Calculated properties

Formula; System; Functional; Remark; Result
Nb solute atom at a CSL interface of Mo(110) and Ti(0001); most open Mo site substituted, 1 solute/1.05 nm², supercell of 15:14 surface cells, relative rotation 0.4°, strain in Ti 1.4% and -0.6%; DFT (r2SCAN); "not checked against measurements; an idealized interface, with no sites tried inside the Ti; the partner has distorted; may depend strongly on the coverage"; segregation energy from substitutional solution in bulk molybdenum (negative when the solute is bound) 0.19 eV
Mo Σ7 (321)[-111] symmetric tilt GB (bcc) containing Au; replacing Mo at the most open boundary site, coverage of one solute atom per 0.93 nm²; DFT (r2SCAN); this method missed its lab check; segregation energy from substitutional solution in bulk molybdenum (negative when the solute is bound) -0.90 eV
P at the coincidence interface of Mo(110) with two sheets of graphene; one solute atom per 1.12 nm², matched at 16:22 surface cells, rotated by 6.2°, graphene strained by -0.1% and -2.6%; rev-vdW-DF2; "not checked against measurements; an idealized interface, with no sites tried inside the graphene"; solute binding energy at the most stable site relative to a substitutional site in bulk Mo, negative if bound -1.75 eV
Pd at the coincidence interface of Mo(110) with N-terminated TiN(111); substituting for Mo 2.9 Å from the interface plane, one solute atom per 0.98 nm², matched at 14:13 surface cells, rotated by 0.8°, TiN strained by 0.2% and -2.7%; DFT (r2SCAN); "not checked against measurements; an idealized interface, with no sites tried inside the TiN"; segregation energy from substitutional solution in bulk molybdenum (negative when the solute is bound) -0.75 eV